When an O atom (bonded to 2 In and 1 Ga; 3.81 Å from the defect) at an O vacancy holding two H (charge +2; as one H on metal and a hydroxyl; the missing O was bonded to 1 In and 2 Ga; nearest metals Ga at 1.8 Å, In at 2.2 Å, Ga at 2.5 Å, Ga at 3.4 Å and Ga at 3.8 Å) in amorphous In-Ga-Zn oxide (In:Ga:Zn = 2:3:1) is calculated with LAK on r2SCAN geometries (remark: such values missed their lab check; a learned potential made the glass), the ¹⁷O quadrupole coupling constant (C_Q) is 2.95 MHz.
When an O atom (bonded to 3 In and 1 Ga at 2.09 to 2.24 Å) in amorphous In-Ga-Zn oxide (In:Ga:Zn = 3:2:1) (defect-free, quenched sample 4) is calculated with r2SCAN with semicore states (remark: such values missed their lab check; a learned potential made the glass), the ¹⁷O quadrupole coupling constant (C_Q) is 2.60 MHz.
When an O atom (bonded to 3 In and 1 Zn at 2.05 to 2.18 Å) in amorphous In-Zn oxide (In:Zn = 2:1) (defect-free, quenched sample 8) is calculated with r2SCAN with semicore states (remark: such values missed their lab check; a learned potential made the glass), the ¹⁷O quadrupole coupling constant (C_Q) is -1.13 MHz.
We ran HSE06 on r2SCAN geometries on an O atom (bonded to 1 In, 1 Ga and 1 Zn; 3.51 Å from the defect) at an O vacancy (charge +2; the missing O was bonded to 1 In, 1 Ga and 2 Zn; nearest metals Ga at 2.0 Å, Zn at 2.1 Å, Zn at 2.5 Å, In at 2.7 Å and Ga at 3.5 Å) in amorphous InGaZnO_x (In/Ga/Zn molar ratio 1/3/2) (remark: such values missed their lab check; a learned potential made the glass; includes a lasting rearrangement of the glass) and found that its ¹⁷O quadrupole coupling constant (C_Q) is 4.28 MHz.
When an O atom (bonded to 3 In; 3.19 Å from the defect) at interstitial H (charge -1; as a hydroxyl; nearest metals Zn at 2.3 Å, Zn at 2.5 Å, In at 2.8 Å, Zn at 3.3 Å and In at 3.3 Å) in amorphous InZnO_x (In/Zn = 1/1) is calculated with DFT (r2SCAN) (remark: such values missed their lab check; a learned potential made the glass; it may ionize in a larger cell; metals trap two of the electrons, and in HSE06 such forms are almost never as stable as charge +1), the ¹⁷O quadrupole coupling constant (C_Q) is 5.24 MHz and the quadrupole asymmetry parameter η is 0.24.
When an O atom (bonded to 2 In and 2 Ga; 3.54 Å from the defect) at two interstitial H from a split H2 (charge 0; as one H on metal and a hydroxyl; the metals nearest to either H are In at 1.8 Å, Ga at 2.6 Å, In at 2.7 Å, In at 2.7 Å and In at 2.8 Å) in amorphous InGaO_x (In/Ga = 2/1) is calculated with HSE06 on r2SCAN geometries (remark: such values missed their lab check; a learned potential made the glass), the ¹⁷O quadrupole coupling constant (C_Q) is -3.36 MHz.
We ran HSE06 on r2SCAN geometries on an O atom (bonded to 2 In and 2 Zn; 3.76 Å from the defect) at an O vacancy with one H 4.4 Å away (charge -1; as H on metal; the missing O was bonded to 3 In; the metals nearest to the vacant site are In at 1.5 Å, In at 2.2 Å, Ga at 2.5 Å, In at 2.7 Å and In at 3.5 Å) in amorphous InGaZnO_x (In/Ga/Zn molar ratio 3/1/2) (remark: such values missed their lab check; a learned potential made the glass; it may ionize in a larger cell; metals trap two of the electrons, and in HSE06 such forms are almost never as stable as charge +1; includes a lasting rearrangement of the glass) and found that its ¹⁷O quadrupole coupling constant (C_Q) is -2.65 MHz.
We ran LAK on r2SCAN geometries on an O atom (bonded to 2 Ga and 1 Zn at 1.83 to 1.98 Å) in amorphous GaZnO_x (Ga/Zn = 5/1) (no defects, quench #5) (remark: such values missed their lab check; a learned potential made the glass) and found that its ¹⁷O quadrupole coupling constant (C_Q) is 5.16 MHz.